Calculated properties

NbMoTi₂O₈ (space group C222), (001) in-plane biaxial strain of -4.5%, no out-of-plane cell relaxation | PET-OMat-S (machine-learned potential) | E_strain 60.44 meV/atom | average in-plane stress (tensile positive) -17.99 GPa
KO (space group Cmce), -0.75% uniaxial strain along [100] | LDA | E_strain 0.184 meV/atom | axial stress under uniaxial loading (tensile positive) -0.449 GPa
MgCd₂Te₃ (space group C2), [100], [010] shear strain component = +4.5% | PET-MAD-S 1.6 (machine-learned potential) | E_strain 3.327 meV/atom | shear stress 0.753 GPa
Ba₃SrNb₂O₉ (space group P6₃/mmc), (0001) in-plane biaxial strain of +1% | r²SCAN | E_strain 1.530 meV/atom | average in-plane stress (tensile positive) 1.721 GPa
Mn₅Fe (space group Cm), (100) in-plane biaxial strain of +0.8% | PET-OMat-S (machine-learned potential) | E_strain 1.396 meV/atom | average in-plane stress (tensile positive) 2.616 GPa
SnGe (space group C2/m), (010) in-plane biaxial strain of -3.6%, no out-of-plane cell relaxation | GFN1-xTB (tight binding) | E_strain 60.66 meV/atom | average in-plane stress (tensile positive) -15.05 GPa
KBa₂BiO₅ (space group Immm), (010) in-plane biaxial strain of -1.5% | SG4 | E_strain 4.825 meV/atom | average in-plane stress (tensile positive) -2.624 GPa
Cd₃HgSe₄ (space group Pm), (100) in-plane biaxial strain of -3.6% | PET-MAD-S 1.6 (machine-learned potential) | E_strain 19.03 meV/atom | average in-plane stress (tensile positive) -2.964 GPa
CsPbInCl6 (space group P312), +0.75% biaxial strain in the (0001) plane | GGA-PBEsol | E_strain 0.306 meV/atom | average in-plane stress (tensile positive) 0.197 GPa
Ti₄RuAu (space group P4/mmm), +3.6% [001] uniaxial strain, lateral dimensions fixed | r²SCAN (remark: doubtful) | E_strain 11.05 meV/atom
Cs₃RhF₆ (space group C2/m), -2% strain applied along the [010] axis | SevenNet-0 (machine-learned potential) | E_strain 0.537 meV/atom | axial stress under uniaxial loading (tensile positive) -0.395 GPa
Mn₃Sn₂ (space group Pnma), [100], [010] shear strain component = +1.8% | r²SCAN (remark: doubtful) | E_strain 1.134 meV/atom | shear stress 1.073 GPa
Sr₇In₃O₂ (space group Cmmm), +2% [100] uniaxial strain, lateral dimensions fixed | MACE-MPA-0 (machine-learned potential) | E_strain 2.015 meV/atom | axial stress under uniaxial loading (tensile positive) 1.088 GPa
FePdS₂ (space group P-6m2), -2% strain applied along the [0001] axis | MACE-MPA-0 (machine-learned potential) | E_strain 4.898 meV/atom | axial stress under uniaxial loading (tensile positive) -5.104 GPa
TiV2CrC4 (space group R3m), +1.5% biaxial strain in the (0001) plane | GFN1-xTB (tight binding) | E_strain 4.456 meV/atom | average in-plane stress (tensile positive) 5.656 GPa
Fe₆CoSi (space group P4/mmm), (110) in-plane biaxial strain of +1.5%, no out-of-plane cell relaxation | GGA-PBEsol (remark: doubtful) | E_strain 6.545 meV/atom
CoNiSi₂ (space group Pmc2₁), (001) in-plane biaxial strain of +0.5% | PET-OMat-S (machine-learned potential) | E_strain 0.483 meV/atom | average in-plane stress (tensile positive) 1.297 GPa
β-HgS (space group F-43m), -2.4% strain applied along the [111] axis | Stillinger-Weber (force field) | E_strain 3.483 meV/atom | axial stress under uniaxial loading (tensile positive) -1.816 GPa
Na₂ZnBr₄ (space group Cmmm), (001) in-plane biaxial strain of +2%, no out-of-plane cell relaxation | PET-MAD-S 1.6 (machine-learned potential) | E_strain 2.592 meV/atom | average in-plane stress (tensile positive) 0.708 GPa
Mg₃BN₃ (space group P4/mmm), +0.5% strain applied along the [001] axis | GGA-PBEsol | E_strain 0.189 meV/atom | axial stress under uniaxial loading (tensile positive) 1.270 GPa
NbMo₃CN₃ (space group P3m1), (0001) in-plane biaxial strain of +2.4% | SevenNet-0 (machine-learned potential) | E_strain 18.38 meV/atom | average in-plane stress (tensile positive) 10.70 GPa
Co₂PtNi (space group Amm2), (100) in-plane biaxial strain of -3% | SevenNet-l3i5 (machine-learned potential) | E_strain 31.34 meV/atom | average in-plane stress (tensile positive) -14.95 GPa
Fe₃Cu₄ (space group R3), (10-10) in-plane biaxial strain of +1.5% | PET-OMat-S (machine-learned potential) | E_strain 3.735 meV/atom | average in-plane stress (tensile positive) 3.356 GPa
BaSrCo₄P₈ (space group P4/mmm), (001) in-plane biaxial strain of +1% | SevenNet-l3i5 (machine-learned potential) | E_strain 1.752 meV/atom | average in-plane stress (tensile positive) 1.645 GPa
CuNi₂AuIn₂ (space group Cmmm), -3% strain applied along the [001] axis | PET-OMAD-S (machine-learned potential) (remark: doubtful: it relaxed to a cell whose proportions differ from the given one's by over 8%) | E_strain 7.890 meV/atom | axial stress under uniaxial loading (tensile positive) -4.858 GPa
MgHgS₂ (space group Cm), (001) in-plane biaxial strain of +1% | GGA-PBEsol | E_strain 0.882 meV/atom | average in-plane stress (tensile positive) 0.611 GPa
HgIn₄Sb₄Se (space group R3m), +1.6% [11-20] uniaxial strain, lateral dimensions fixed | GGA-PBEsol | E_strain 1.782 meV/atom | axial stress under uniaxial loading (tensile positive) 1.086 GPa
Ga₄Al₃N₃As₄ (space group Imm2), (010) in-plane biaxial strain of +2% | PET-OMat-S (machine-learned potential) | E_strain 7.501 meV/atom | average in-plane stress (tensile positive) 3.369 GPa
MoMnFeZn (space group F-43m), (001) in-plane biaxial strain of -3% | CHGNet 0.3.0 (machine-learned potential) | E_strain 3.819 meV/atom | average in-plane stress (tensile positive) -0.673 GPa
Sn₃SeTe₂ (space group P-3m1), -0.5% strain applied along the [0001] axis | r²SCAN | E_strain 0.115 meV/atom | axial stress under uniaxial loading (tensile positive) -0.228 GPa
In₂B₂PAs₃ (space group Cm), (010) in-plane biaxial strain of +1.5%, no out-of-plane cell relaxation | GAM | E_strain 4.854 meV/atom | average in-plane stress (tensile positive) 2.584 GPa
BaZnO₂ (space group P3₁21), (10-10) in-plane biaxial strain of -0.8% | PET-MAD-S 1.6 (machine-learned potential) | E_strain 0.848 meV/atom | average in-plane stress (tensile positive) -1.002 GPa